Calculated properties

At the DFT-r2SCAN level, SrCuAl2Si [I4mm] shows an elastic stiffness C11 of 139 GPa, an elastic stiffness C12 of 51.3 GPa, an elastic stiffness C13 of 43.9 GPa, an elastic stiffness C33 of 143 GPa, an elastic stiffness C44 of 71.3 GPa and an elastic stiffness C66 of 63.3 GPa.
At the DFT-r2SCAN level, Co4Ni8Pt [C2/m] shows an elastic stiffness C11 of 336 GPa, an elastic stiffness C12 of 201 GPa, an elastic stiffness C13 of 121 GPa, an elastic stiffness C22 of 271 GPa, an elastic stiffness C23 of 197 GPa and an elastic stiffness C33 of 321 GPa.
At the DFT-r2SCAN level, RbAuO2 [Cmcm] shows an elastic stiffness C44 of 17.8 GPa, an elastic stiffness C55 of 6.6 GPa and an elastic stiffness C66 of 7.0 GPa.
According to r2SCAN+rVV10, C$_{9}$H$_{16}$DyNaO$_{9}$ [P$\bar{1}$, No. 2] has an elastic stiffness C11 of 41.9 GPa, an elastic stiffness C12 of 9.8 GPa, an elastic stiffness C13 of 6.0 GPa, an elastic stiffness C22 of 37.2 GPa, an elastic stiffness C23 of 7.6 GPa and an elastic stiffness C33 of 17.3 GPa.
At the DFT-r2SCAN level, ordered Hf$_{0.5}$Zr$_{0.5}$SiO$_{4}$ [I$\bar{4}$m2, No. 119] shows an elastic stiffness C11 of 432 GPa, an elastic stiffness C12 of 67.5 GPa, an elastic stiffness C13 of 155 GPa, an elastic stiffness C33 of 490 GPa, an elastic stiffness C44 of 113 GPa and an elastic stiffness C66 of 51.3 GPa.
According to r2SCAN+rVV10, Ba12Pt5As [C2/m] has an elastic stiffness C46 of -1.8 GPa.
At the DFT-r2SCAN level, MoN$_{3}$Y [C2/c, No. 15] shows an elastic stiffness C11 of 113 GPa, an elastic stiffness C12 of 36.6 GPa, an elastic stiffness C13 of 56.9 GPa, an elastic stiffness C22 of 89.3 GPa, an elastic stiffness C23 of 33.0 GPa and an elastic stiffness C33 of 251 GPa.
At the DFT-r2SCAN level, AuIr$_{2}$Y$_{3}$Zn$_{3}$ [P$\bar{6}$2m, No. 189] shows an elastic stiffness C11 of 157 GPa, an elastic stiffness C12 of 80.3 GPa, an elastic stiffness C13 of 90.6 GPa, an elastic stiffness C33 of 145 GPa and an elastic stiffness C44 of 48.0 GPa.
According to DFT-r2SCAN, Sr$_{2}$P$_{4}$O$_{12}$·6H$_{2}$O [P$\bar{1}$, No. 2] has an elastic stiffness C45 of 1.4 GPa, an elastic stiffness C46 of 2.1 GPa and an elastic stiffness C56 of -3.0 GPa.
According to r2SCAN+U, TiF$_{3}$ (titanium trifluoride) [Cmmm, No. 65] has an elastic stiffness C44 of 19.9 GPa, an elastic stiffness C55 of 9.5 GPa and an elastic stiffness C66 of 108 GPa.
According to DFT-r2SCAN, Ca$_{2}$GaNi$_{4}$Sn$_{3}$ [P$\bar{4}$m2, No. 115] has an elastic stiffness C11 of 131 GPa, an elastic stiffness C12 of 52.9 GPa, an elastic stiffness C13 of 81.5 GPa, an elastic stiffness C33 of 117 GPa, an elastic stiffness C44 of 0.2 GPa and an elastic stiffness C66 of 21.8 GPa.
According to DFT-r2SCAN, Mn2Ni9Sb [P4/mmm] has an elastic stiffness C11 of 267 GPa, an elastic stiffness C12 of 145 GPa, an elastic stiffness C13 of 145 GPa, an elastic stiffness C33 of 255 GPa, an elastic stiffness C44 of 120 GPa and an elastic stiffness C66 of 124 GPa.
According to DFT-r2SCAN, ordered Hf$_{0.25}$Ti$_{0.75}$Si [Pm, No. 6] has an elastic stiffness C46 of -3.3 GPa.
At the DFT-r2SCAN level, IrPd3In4 [P4/mmm] shows an elastic stiffness C11 of 196 GPa, an elastic stiffness C12 of 115 GPa, an elastic stiffness C13 of 138 GPa, an elastic stiffness C33 of 161 GPa, an elastic stiffness C44 of 66.0 GPa and an elastic stiffness C66 of 58.3 GPa.
According to r2SCAN+rVV10, C9H11FN2O3 [P-1] has an elastic stiffness C44 of 6.3 GPa, an elastic stiffness C55 of 8.8 GPa, an elastic stiffness C66 of 6.9 GPa, an elastic stiffness C14 of -3.0 GPa, an elastic stiffness C15 of 6.0 GPa and an elastic stiffness C16 of -6.2 GPa.
At the DFT-r2SCAN level, Ag$_{2}$Ba [P6/mmm, No. 191] shows an elastic stiffness C11 of 69.4 GPa, an elastic stiffness C12 of 38.2 GPa, an elastic stiffness C13 of 24.2 GPa, an elastic stiffness C33 of 39.7 GPa and an elastic stiffness C44 of 18.6 GPa.
At the r2SCAN+rVV10 level, S$_{18}$Sb$_{11}$ [P1, No. 1] shows an elastic stiffness C24 of -1.9 GPa, an elastic stiffness C25 of 0.7 GPa, an elastic stiffness C26 of -13.5 GPa, an elastic stiffness C34 of -0.5 GPa, an elastic stiffness C35 of 10.9 GPa and an elastic stiffness C36 of -4.7 GPa.
According to DFT-r2SCAN, HfCuSi [I4/mmm] has an elastic stiffness C11 of 273 GPa, an elastic stiffness C12 of 121 GPa, an elastic stiffness C13 of 85.2 GPa, an elastic stiffness C33 of 316 GPa, an elastic stiffness C44 of 94.0 GPa and an elastic stiffness C66 of 147 GPa.
According to DFT-r2SCAN, Na$_{3}$SbO$_{4}$ (sodium orthoantimonate) [P2/c, No. 13] has an elastic stiffness C46 of -15.9 GPa.
According to DFT-r2SCAN, MnNi$_{9}$Sn$_{2}$ [P4/mmm, No. 123] has an elastic stiffness C11 of 259 GPa, an elastic stiffness C12 of 145 GPa, an elastic stiffness C13 of 147 GPa, an elastic stiffness C33 of 253 GPa, an elastic stiffness C44 of 115 GPa and an elastic stiffness C66 of 115 GPa.
According to DFT-r2SCAN, Ag5Al7 [Amm2] has an elastic stiffness C11 of 140 GPa, an elastic stiffness C12 of 88.2 GPa, an elastic stiffness C13 of 70.2 GPa, an elastic stiffness C22 of 107 GPa, an elastic stiffness C23 of 90.0 GPa and an elastic stiffness C33 of 156 GPa.
At the DFT-r2SCAN level, F$_{6}$O$_{9}$Si$_{2}$TiY$_{4}$ [Cmcm, No. 63] shows an elastic stiffness C11 of 275 GPa, an elastic stiffness C12 of 70.7 GPa, an elastic stiffness C13 of 76.6 GPa, an elastic stiffness C22 of 238 GPa, an elastic stiffness C23 of 81.7 GPa and an elastic stiffness C33 of 270 GPa.
According to r2SCAN+U, Al$_{2}$O$_{15}$Ti$_{7}$ [P$\bar{1}$, No. 2] has an elastic stiffness C24 of -17.4 GPa, an elastic stiffness C25 of -0.4 GPa, an elastic stiffness C26 of -0.8 GPa, an elastic stiffness C34 of 15.0 GPa, an elastic stiffness C35 of -0.5 GPa and an elastic stiffness C36 of 0.1 GPa.
According to r2SCAN+rVV10, Ca$_{2}$SrTe$_{3}$ [Immm, No. 71] has an elastic stiffness C11 of 72.3 GPa, an elastic stiffness C12 of 12.9 GPa, an elastic stiffness C13 of 34.2 GPa, an elastic stiffness C22 of 93.0 GPa, an elastic stiffness C23 of 12.8 GPa and an elastic stiffness C33 of 72.7 GPa.